Computed values

- Li2PbSiSe3S in Cm: r²SCAN shifted to the HSE06 gap with spin–orbit coupling calculated onset–gap separation (E_onset − E_gap) 0.02 eV, lowest photon energy with direct absorption coefficient α_dir ≥ 10 μm⁻¹ 2.40 eV, absorption coefficient at 589 nm from direct transitions 5.6 per μm, ideal PCE at 0.5 μm absorber thickness (direct transitions only) 25.0 %